Simulation summary

NiPt2GaSb2 in P63/mmc
functional: r²SCAN
bulk modulus: 143 GPa

RbSc$_2$B$_2$O$_2$ in P-3m1
functional: r²SCAN
bulk modulus: 132 GPa

Nb$_6$IrSn in Pm-3
functional: r²SCAN
bulk modulus: 197 GPa

HfSn3O8 in P2
functional: r2SCAN+rVV10
bulk modulus: 200 GPa

BaCaTe$_2$ in Fd-3m
functional: r2SCAN+rVV10
bulk modulus: 37 GPa

PbNiV$_2$O$_8$ in C2/m
functional: r2SCAN+U
bulk modulus: 83 GPa

W$_4$Re in I4/m
functional: r²SCAN
bulk modulus: 333 GPa

YCo$_3$Ge$_2$ in P6/mmm
functional: r²SCAN
bulk modulus: 166 GPa

ReTeS in F-43m
functional: r2SCAN+rVV10
bulk modulus: 86 GPa

V13O16 in I-43m
functional: r²SCAN
bulk modulus: 178 GPa

KTaSeS in P63mc
functional: r2SCAN+rVV10
bulk modulus: 77 GPa

BaZr$_2$Ru$_3$PtAl$_2$ in P4/nmm
functional: r²SCAN
bulk modulus: 60 GPa

Y$_3$MgN in Pm-3m
functional: r²SCAN
bulk modulus: 75 GPa

Ba6La3Cu6Ta3O25 in Pmm2
functional: r²SCAN
bulk modulus: 135 GPa

Ba$_3$PtZrSe$_2$S$_4$ in P2$_1$/c
functional: r²SCAN
bulk modulus: 42 GPa

HfTiZn$_3$Ga$_2$Ge in Pmmm
functional: r²SCAN
bulk modulus: 116 GPa